Calculated properties

According to B3LYP-D4/C-PCM, the intermediate that forms when the F⁻ ion cleaves the Mo–O bond of an aqueous MoO2(OH)-OMoO2OH cluster representing MoO3 (1 further explicit water, etchant at 1 mol/L, a path on which the metal first binds the new group; at this point: with the bond whole and a new group other than water on the metal) has a molybdenum–oxygen separation along the bond to the leaving group of 1.900 Å, a new Mo–F bond length of 1.926 Å and an entering group–reaction centre–leaving group bond angle of 149 deg.